Simulation summary

Within SCAN+rVV10, MoReS3Te (Pm) is found to have a density of states within about 0.4 eV of the Fermi level of 0.558 states/eV per atom.